hydroxylated monoclinic ZrO2(-111), with 4.5 bridging OH per nm², after replacing 4.5 OH per nm² by Cl, 1.33 nm² cell
functional: r²SCAN+rVV10
q_Zr from Bader analysis before modification, averaged over surface Zr that will bond to 1 added Cl: 2.67 e
mean Bader charge of surface Zr bonded to 1 added Cl, after modification: 2.64 e
average initial length of the Zr–O back bonds left unbroken by the modification, for surface Zr atoms that bond to 1 added Cl: 2.169 Å
average length of the unbroken Zr–O back bonds after surface modification, for surface Zr atoms with 1 added Cl attached: 2.158 Å

bare buckled-dimer Si(100)-p(2×2) + Cl (5.1 nm⁻²), recoil ejection of SiCl from the surface, SiCl group with 3 Si–Si bonds to the solid and its Si at 1.94 Å below the outermost atom, launched as a whole along the outward normal, 1.18 nm² surface cell, T = 0 K
functional: r2SCAN
remark: on a coarse k-mesh that may miss the band edges
calculated band gap Eg of the slab prior to recoil: 1.06 eV

a shorted capacitor of polar (Pca21) Hf0.5Zr0.5O2 (001) on Ti-ended TiN(111) and under W(110), 8 cation planes thick, ordered alloy, rock-salt TiN and bcc W strained to fit the film, abrupt single-domain model, polarization counted from cubic fluorite, polarized away from the top interface
functional: LDA on r²SCAN+rVV10 geometries
remark: not checked against measurements; the film became distorted at an interface
E⊥ in the film (normal to the film plane, negative if opposing P): -3.9 MV/cm

unsupported ultrathin film of alpha-phase Al2O3 (corundum, R-3c) consisting of 12 cation layers parallel to (10-10), O exchanged for NH on both surfaces at 3 per 62 Å² each, indexed to lattice parameters 4.8, 4.8 and 13.0 Å
functional: r²SCAN+rVV10
remark: not checked against measurements; sensitive to the arrangement of H
size of the vacuum-level shift from one face to the other: 0.00 eV

P in place of one Co atom 1.9 Å below the ferromagnetic Co(0001) surface
functional: r²SCAN+rVV10 on rescaled rev-vdW-DF2 geometries
remark: the same calculation in rev-vdW-DF2 missed its lab check on pure metals
E_sub (P from PH3(g) − 3/2 H2(g), Co to FM bulk Co): -0.36 eV
seg. energy (ref. like site at depth 4.0 Å, negative favors this site): 0.24 eV

Pt lattice-matched in-plane to an Al(110) substrate
functional: rev-vdW-DF2
remark: the same calculation in r2SCAN+rVV10 missed its lab check on wetting; the first layer mixes with or tears the substrate; a form with a torn or sheared substrate is lower
energy to add 2 monolayers together from the unstrained bulk metal, per cell with one atom in each: -1.10 eV

InGaZnO4 (space group P2/m), Ga vacancy, cation-ordered structure, total magnetic moment 0 μB for q = -1 and 1 μB for q = -2, metastable configuration at q = -1
functional: DD-r²SCAN
remark: one charge is never the lowest (negative U); the same atoms are lower as another defect; a lower electronic state was found
configuration-coordinate difference ΔQ between the q = -1 and q = -2 equilibrium geometries: 3.37 amu^½ Å
maximum atomic displacement between charge states -1 and -2: 0.18 Å

Pd5CdAs (space group P4/mmm), r2SCAN structure
functional: PBEsol + Boltzmann transport with a constant mean free path
remark: the same calculation in r2SCAN missed its lab check
effective carrier density derived from the magnitude of the averaged Hall coefficient at 295 K: 2.70 ×10²² cm⁻³
Hall mobility per nm of mean free path at 295 K: 1.56 cm2/V·s

gas-phase dissociative ionization e⁻ + GaCl(OEt) → GaCl + OEt⁺ (rearranged) + 2 e⁻
functional: r²SCAN-D4//ωB97X-D3(BJ)
remark: not checked against measurements
reaction threshold energy from thermochemistry at 0 K: 7.94 eV

GeCl⁺ + NH2 + 2e⁻ channel in electron ionization of gas-phase GeCl(NH2)
functional: CCSD(T)//ωB97X-D3(BJ)
remark: not checked against measurements
reaction threshold energy from thermochemistry at 0 K: 11.16 eV

polar orthorhombic (Pca21) ZrO2 with Gd on 6.25% of the cation sites and compensating vacancies on 1.56% of the O sites, (001) film at -1% biaxial strain, one quasi-random Zr30Gd2O63 cell, uniform polarization reversal through the tetragonal structure
functional: PBEsol
remark: not checked against measurements
ferroelectric switching barrier: 27.5 meV per formula unit
energy of the polarization-reversed state with respect to the starting state, for a fixed dopant arrangement: 16.6 meV per formula unit
ferroelectric polarization Ps along c, half of the total reversal 2P_s: 50.9 μC cm⁻²

pristine GaN (10-10) facet, Cl atom (bonded to Ga of the surface) of the adsorbed product of the step MoO2Cl2 → MoO2Cl* + Cl*, θ = 1.01 nm⁻²
functional: r²SCAN ΔSCF on r²SCAN+rVV10 geometries
remark: its lab check passed, but had no case like this; the product may have lower forms
Cl 2p3/2 binding energy (referenced to the vacuum level of the adsorbate-free surface, calibrated to one measured line): 203.08 eV